DFT results

Within DFT-r2SCAN, an In atom (neighbours O at 2.02, 2.06, 2.15, 2.22 and 2.53 Å; nearest metal Ga at 2.98 Å; 3.55 Å from the defect) at interstitial H (charge +1; as a hydroxyl; nearest metals Ga at 2.3 Å, Ga at 2.5 Å, Zn at 2.6 Å, In at 2.7 Å and Zn at 3.2 Å) in amorphous In-Ga-Zn-O (In:Ga:Zn = 2:2:1) (remark: such values missed their lab check, which had only other elements; a learned potential made the glass; the sign means little, as η is near 1) is found to have a C_Q(¹¹⁵In) of -373 MHz and an EFG asymmetry parameter η of 0.89.

Within PBEsol on HSE06 geometries, a nitrogen vacancy defect in beta-Si<sub>3</sub>N<sub>4</sub> (P6<sub>3</sub>/m, no. 176) (charge -2, spin 1/2, on the N site with 3 Si at a mean 1.74 Å, about Cs symmetry, nucleus: Si with 3 N at 1.79 to 1.82 Å and 1 Si at 2.47 Å, 2.47 Å from the atom with the most spin, mean of 2 alike) is found to have a N↑ − N↓ in the atom's Voronoi cell of 0.176 electrons.

An aluminum antisite on the calcium site in Al<sub>4</sub>Ca (I4/mmm, no. 139) was studied in r2SCAN + defect scattering theory (remark: not checked against measurements), where its orientationally averaged specific residual resistivity (dilute limit) equals 8.93 μΩ cm per at.%, its dilute-limit defect resistivity per at.% for current along a equals 3.69 μΩ cm per at.% and its specific residual resistivity along the c axis (dilute limit) equals 19.4 μΩ cm per at.%.

Within scalar-relativistic ωB97M-V, an isolated neutral Cs–W atom pair (lowest electronic state found, relative to the separate atoms) (remark: not checked against measurements; lacks spin-orbit coupling, which matters here) is found to have an energy relative to the separated atoms at R = 2 Å of 5.412 eV, an energy relative to the separated atoms at R = 2.2 Å of 1.963 eV, an energy relative to the separated atoms at R = 2.4 Å of 0.319 eV, an energy relative to the separated atoms at R = 2.6 Å of -0.564 eV and an energy relative to the separated atoms at R = 2.8 Å of -1.071 eV.